Calculations on a Σ3(112) boundary in molybdenum with one atom removed from the tightest site per 2-fold cell with LDA (SIESTA, unrelaxed, minimal basis) yield a resistance-area product of 0.5796 fΩ m². Calculations on a (10-11) grain-boundary interface in ruthenium with LDA (SIESTA, unrelaxed, basis: double-ζ polarised, mesh ang: 28, transmission mesh ang: 130) yield a resistance-area product of 0.2805 fΩ m². With LDA (SIESTA, on a learned potential's structure, single-ζ), we obtain for the O-doped Cu Σ11(113) GB (tight substitutional site, 2× cell) a resistance-area product of 0.8836 fΩ m². Calculations on a Σ13(510) grain boundary in molybdenum with sulfur segregated to interstitial site 1 with LDA (SIESTA, unrelaxed, basis: double-ζ polarised) yield a resistance-area product of 0.6708 fΩ m².